DFT results

r²SCAN gives Ag$_{2}$Al$_{2}$Au$_{7}$ (Imm2, #44) a resistivity × MFP, worst axis of 15.6 ×10⁻¹⁶ Ω m².

r2SCAN+rVV10 predicts that C$_{32}$H$_{36}$Br$_{2}$N$_{4}$ (P$\bar{1}$, #2) has a NN H–N separation of 1.05 angstrom, a NN C–H separation of 1.08 angstrom, a NN C–N separation of 1.35 angstrom, a C–C nearest-neighbor distance of 1.37 angstrom and a NN C–Br separation of 1.88 angstrom.

r2SCAN+rVV10 predicts that Cs$_{2}$Pd$_{3}$S$_{4}$ (P6$_{3}$/mmc, #194) has a NN Pd–S separation of 2.35 angstrom and a NN Cs–S separation of 3.54 angstrom.

r²SCAN gives Pd3Ag2Se2 (C2/m) a cell volume per atom of 17.7 A^3/atom.

r²SCAN gives Co$_{5}$Ga$_{7}$Sc (Imm2, #44) a C$_{11}$ of 247 GPa, a C$_{12}$ of 94.7 GPa, a C$_{13}$ of 75.0 GPa, a C$_{22}$ of 228 GPa, a C$_{23}$ of 71.4 GPa and a C$_{33}$ of 259 GPa.

r2SCAN+rVV10 predicts that Br$_{4}$InRbTl$_{2}$ (P2/m, #10) has an In 5s-band center vs. VBM (occupied states) of -2.74 eV, an occupation n_5p per In atom of 0.8, an occupation n_4p per Br atom of 5.5 and a Br 4p-band center vs. VBM (occupied states) of -2.46 eV.

r2SCAN+rVV10 predicts that Sr3Al2Bi4 (C2/c) has a G of 19.8 GPa, a Young's modulus E of 50.0 GPa, a Poisson's ratio of 0.26, a crystallographic density D$_{x}$ of 6.21 g/cm³, a B of 34.5 GPa and an elastic anisotropy (universal index) of 0.44.

r2SCAN+rVV10 gives Cs2MgI2Br2 (I4/mmm) a formation energy of -1.69 eV per atom.

r²SCAN predicts that LaMnN$_{3}$ (P$\bar{1}$, #2) has an electric field gradient V$_{zz}$ at La of 8.44 ×10²¹ V/m², a quadrupole asymmetry parameter for lanthanum of 0.16, a magnitude of C$_{Q}$(La) of 42.1 MHz, a highest ν$_{NQR}$(La) of 8.99 MHz, an electric field gradient V$_{zz}$ at Mn of 5.88 ×10²¹ V/m² and a quadrupole asymmetry parameter for manganese of 0.30.

r²SCAN predicts that Cl$_{3}$F$_{5}$Pu$_{3}$ (P$\bar{6}$2m, #189) has a NN Pu–F separation of 2.38 angstrom and a NN Pu–Cl separation of 2.76 angstrom.

r²SCAN predicts that Pt$_{9}$RhSn$_{2}$ (P4/mmm, #123) has a net magnetic moment μ of 0.26 Bohr magnetons per atom.

r2SCAN+rVV10 gives SeBr$_{2}$ (selenium dibromide) (Fd$\bar{3}$m, #227) an interband part of Im ε(ω) at a photon energy of 0.5 eV of 0.00, an interband part of Im ε(ω) at a photon energy of 0.75 eV of 0.00, an interband part of Im ε(ω) at a photon energy of 1 eV of 1.0, an interband part of Im ε(ω) at a photon energy of 1.25 eV of 6.3, an interband part of Im ε(ω) at a photon energy of 1.5 eV of 7.9 and an interband part of Im ε(ω) at a photon energy of 2 eV of 12.

r2SCAN+U gives Ba$_{2}$O$_{9}$P$_{2}$V (C2/c, #15) a saturation magnetisation μ_0M_s of 0.054 T.

r2SCAN+rVV10 predicts that ordered K$_{1.5}$Na$_{0.5}$AgSb (Pm, #6) has an electron effective mass along the b axis of 0.18 mₑ, a m$_{e}$* at 12° from c of 0.65 mₑ and an effective electron mass at 12° to the a* axis of 1.0 mₑ.

r²SCAN predicts that AuHfRh$_{2}$ (P4/mmm, #123) has a density of states at the Fermi level with spin-orbit coupling of 0.71 per eV per atom.

r²SCAN predicts that CrPt8Zn2 (C2/m) has a cell volume per atom of 14.8 A^3/atom.